Simulation summary

Calculations on an O atom (bonded to 4 Zn; 3.51 Å from the defect) at an O vacancy with one H 2.5 Å away (charge -1; as H on metal; the missing O was bonded to 1 In and 3 Zn; the metals nearest to the vacant site are In at 1.6 Å, Zn at 1.8 Å, Zn at 1.8 Å, Zn at 2.1 Å and In at 3.4 Å) in amorphous oxide of In and Zn in the atomic ratio 1:2 with HSE06 on r2SCAN geometries (remark: such values missed their lab check; a learned potential made the glass; it may ionize in a larger cell; metals trap two of the electrons, and in HSE06 such forms are almost never as stable as charge +1) yield a ¹⁷O quadrupolar coupling constant C_Q of -2.61 MHz.
Calculations on an O atom (bonded to 4 In; 3.30 Å from the defect) at interstitial H (charge -1; as a hydroxyl; nearest metals Ga at 2.4 Å, In at 2.7 Å, In at 2.7 Å, In at 2.9 Å and In at 3.1 Å) in amorphous In-Ga-Zn-O (In:Ga:Zn = 4:1:1) with HSE06 on r2SCAN geometries (remark: such values missed their lab check; a learned potential made the glass; metals trap two of the electrons, and in HSE06 such forms are almost never as stable as charge +1; includes a lasting rearrangement of the glass) yield a ¹⁷O quadrupolar coupling constant C_Q of -2.01 MHz.
With HSE06 on r2SCAN geometries, we obtain for an O atom (bonded to 1 Ga and 2 Zn at 1.82 to 1.94 Å) in amorphous Ga-Zn oxide (Ga:Zn = 5:1) (defect-free, quenched sample 7) (remark: such values missed their lab check; a learned potential made the glass) a ¹⁷O quadrupolar coupling constant C_Q of 4.90 MHz.
Calculations on an O atom (bonded to 2 In and 1 Ga; 3.00 Å from the defect) at an O vacancy holding one H (charge +1; as H on metal; the missing O was bonded to 3 In; nearest metals In at 2.0 Å, In at 2.1 Å, In at 2.4 Å, Ga at 3.1 Å and Zn at 3.3 Å) in amorphous In-Ga-Zn-O (In:Ga:Zn = 2:3:1) with LAK on r2SCAN geometries (remark: such values missed their lab check; a learned potential made the glass) yield a ¹⁷O quadrupolar coupling constant C_Q of 5.94 MHz.
With HSE06 on r2SCAN geometries, we obtain for an O atom (bonded to 1 In and 3 Zn at 1.95 to 2.21 Å) in amorphous oxide of In and Zn in the atomic ratio 1:5 (defect-free, melt-quenched sample 4) (remark: such values missed their lab check; a learned potential made the glass) a ¹⁷O quadrupolar coupling constant C_Q of 2.88 MHz.
With HSE06 on r2SCAN geometries, we obtain for an O atom (neighbours In at 2.11 Å (which has 5 O), In at 2.14 Å (5 O), In at 2.33 Å (6 O), In at 2.39 Å (6 O); 2.53 Å from the defect) at an O vacancy (charge +2; the missing O was bonded to 3 In; nearest metals In at 2.3 Å, In at 2.3 Å, In at 2.6 Å, In at 3.0 Å and In at 3.5 Å) in amorphous In2O3 (a-In2O3) (remark: such values missed their lab check; a learned potential made the glass; includes a lasting rearrangement of the glass) a ¹⁷O quadrupolar coupling constant C_Q of 4.19 MHz and an EFG asymmetry parameter η of 0.33.
With r2SCAN meta-GGA, we obtain for an O atom (bonded to 2 In and 1 Ga at 1.84 to 2.21 Å) in amorphous oxide of In and Ga in the atomic ratio 3:1 (defect-free, melt-quenched sample 5) (remark: such values missed their lab check; a learned potential made the glass) a ¹⁷O quadrupolar coupling constant C_Q of 4.11 MHz and an EFG asymmetry parameter η of 0.51.
Calculations on an O atom (bonded to 1 Ga and 3 Zn; 2.58 Å from the defect) at an O vacancy holding two H (charge 0; as two H on metals; the missing O was bonded to 4 Zn; nearest metals Zn at 2.0 Å, Zn at 2.1 Å, Zn at 2.4 Å, Zn at 2.8 Å and Zn at 2.9 Å) in amorphous oxide of Ga and Zn in the atomic ratio 1:5 with HSE06 on r2SCAN geometries (remark: such values missed their lab check; a learned potential made the glass; includes a lasting rearrangement of the glass) yield a ¹⁷O quadrupolar coupling constant C_Q of 3.01 MHz.